DFT results

[PET-OMat-S (machine-learned potential)] plutonium ditelluride (space group P4/nmm, tetragonal): mean atomic volume = 29.2 Å^3/atom
[PET-MAD-S 1.6 (machine-learned potential)] Cu2GeSSe2 (space group Imm2, orthorhombic): bulk modulus B = 69 GPa
[GGA-PBEsol] Sr2Zn2Sb2O (space group P63/mmc, hexagonal), B substitutional on Zn, 1 in 12 (remark: doubtful): net spin magnetic moment per cell = 0.215 μ_B, maximum local spin moment = 0.008 μ_B
[r2SCAN+rVV10] Sn2Pt2SSe7 (space group Cm, monoclinic), two-dimensional crystal, 1 layer: E_form = -0.39 eV per atom
[r²SCAN] delafossite ScCuO2 (space group R-3m), Ge substituting for O, 1 in 14: substitutional energy = 7.63 eV
[LDA] L12 NbRu3: DOS within ~0.4 eV of EF = 1.091 states/eV per atom
[GGA-PBEsol] Hf3Zr2CN4 (space group C2/m), neutral N interstitial, 30-atom cell: largest displacement of a host atom = 0.573 Å
[PBEsol+DMFT] CsInVCl6 (space group P312, trigonal), neutral vanadium self-interstitial, 27-atom cell (remark: not the ground state): maximum long-time d-shell magnetic moment in the paramagnetic phase = 2.972 μ_B, maximum equal-time d-shell moment = 3.074 μ_B
[WC] Cd4SeSPo2 (space group I-4): bulk modulus B = 46 GPa
[GGA-PBEsol] FeCoNi3 (space group I4mm): elastic stiffness constant C13 = 173.2 GPa, elastic stiffness constant C33 = 316.8 GPa, elastic stiffness constant C44 = 135.9 GPa, maximum local spin moment = 2.512 μ_B, ν (Hill average) = 0.306, speed of sound (longitudinal, polycrystalline) = 6.197 km/s
[HSE] SrMnPdAs2(100) (space group I-4m2, tetragonal), 8.3 Å film: DOS within ~0.2 eV of EF = 0.255 states/eV per atom, spin polarisation in the vicinity of the Fermi level = 43.15 %, maximum local spin moment = 4.019 μ_B
[HSE] K2OsBr6 (space group C2/m), (110) surface, 11.7 Å film: maximum local spin moment = 1.474 μ_B
[r2SCAN+D3(BJ)] HfVSnS6 (space group Cm, monoclinic), two-dimensional crystal, 1 layer: electron affinity χ = 6.10 eV
[GGA-PBEsol] Zn2STe (space group P3m1, trigonal): calculated largest gap near EF = 0.265 eV, calculated HOMO-LUMO gap = 0.265 eV [expt.: ZnS0.5Te0.5 (alloy): band gap 2.36 eV]
[PBEsol+U] Li4SeO5 (space group C2/c, monoclinic), vanadium substitutional on Se, 1 in 4 (remark: doubtful: the result may owe much to the strain of another method's geometry): maximum local spin moment = 0.447 μ_B
[HSE] Ti2ZnAl3, (100)-oriented film, about 8 Å thick (on the ordered crystal's own axes): DOS within ~0.2 eV of EF = 0.330 states/eV per atom
[OFR2] Mo2Ge3 (space group C2/m, monoclinic), neutral Mo self-interstitial, 30-atom cell: DOS within ~0.4 eV of EF = 0.494 states/eV per atom
[r2SCAN+SOC] Hf3ZnGa3 (space group C2/m), (001) surface, 12.3 Å film: calculated energy gap = 0.00 eV
[r2SCAN+SOC] Y2Pd5Si2 (space group P4/mmm, tetragonal): E_form = -0.98 eV per atom
[AM05] CdZnSi2P4 (space group I-4, tetragonal), Hg substitutional on Cd, 1 in 5 (remark: doubtful: it includes the strain energy of another functional's geometry): substitutional energy = 0.37 eV
[HSE] Mg4HfZrTi2O12 (space group R3, rhombohedral): calculated energy gap = 5.12 eV
[SevenNet-0 (machine-learned potential)] Ba2SrLaRuZnO8 (space group Amm2): frequency of the highest optical mode at Γ in the computed cell = 663.3 cm-1
[HSE] CuGa2PS2 (space group I-4m2, tetragonal): elastic stiffness constant C44 = 54.17 GPa, ν (Hill average) = 0.278, speed of sound (longitudinal, polycrystalline) = 5.702 km/s, S-wave velocity of the polycrystalline material = 3.162 km/s, elastic Debye temperature θD = 389.9 K
[HSE] Fe4Co3Pd(100) (space group I4/mmm, tetragonal), 9.6 Å film (remark: doubtful: it includes the strain energy of another functional's geometry): surface energy σ = 2.07 J/m^2
[r²SCAN] CdZn3Te4 (space group P-4m2, tetragonal), neutral Zn antisite on the Cd site, 32-atom cell, from the pure elements: defect formation energy = -0.01 eV
[GGA-PBEsol] Y2RhSi2, (100)-oriented film, about 13 Å thick (on the ordered crystal's own axes), with Lu for the outermost Y: DOS within ~0.2 eV of EF = 0.649 states/eV per atom
[r2SCAN+D3(BJ)] IrSnS4 (space group C2/m, monoclinic), two-dimensional crystal, 1 layer: cleavage energy Ecl = 0.43 J/m^2
[HSE] Ba4CaTe5 (space group R-3m, rhombohedral): E_form = -1.99 eV per atom
[GGA-PBEsol] SnSi2As4 (space group P-42m), neutral Si interstitial, 28-atom cell, from the pure elements: defect formation energy = 1.82 eV
[r2SCAN+D3(BJ)] Mo3VS6Se2 (space group P3m1): DOS within ~0.4 eV of EF = 0.143 states/eV per atom, spin polarisation in the vicinity of the Fermi level = -24.77 %, maximum local spin moment = 1.072 μ_B
[DD-r2SCANH] Ca2MgS3 (space group P-3m1), Sb substituting for Mg, 1 in 4: calculated largest gap near EF = 1.574 eV, calculated HOMO-LUMO gap = 0.630 eV, net spin magnetic moment per cell = 1 μ_B, maximum local spin moment = 0.443 μ_B
[r²SCAN] Ca2Pd6Ga (space group C2/m): E_form = -0.67 eV per atom